{"formula": "fcc Rh Σ9 (221)[1-10] symmetrical tilt grain boundary with Mn impurity", "case": "one Rh atom replaced by solute per 0.87 nm² of GB, 1.7 Å from the boundary plane", "xc": "r2SCAN meta-GGA", "remark": "this method missed its lab check", "dopant or impurity segregation energy, bulk Rh substitutional site as zero (negative if trapped) [eV]": -0.01}